First-principles data

Hf2Sn [I4/mcm] by PBEsol → shear modulus (Hill average) 68.93 GPa, Young's modulus (Hill average) 174.6 GPa, elastic constant C11 199.2 GPa, elastic constant C12 92.83 GPa, elastic constant C13 73.39 GPa, elastic constant C33 246.5 GPa
(110) Cd2OS surface [Cmc2_1], 7.0 Å thick film by AM05 (remark: doubtful: it includes the strain energy of another functional's geometry) → surface energy 0.39 J/m2
RbMgIrCl6 [P312], neutral Cl vacancy, 27-atom cell, from the pure elements by SevenNet-0 (machine-learned potential) → formation energy 1.76 eV
Y4Al5Zn [Amm2] by HSE06 (remark: doubtful: it includes the strain energy of another functional's geometry) → formation energy -0.52 eV/atom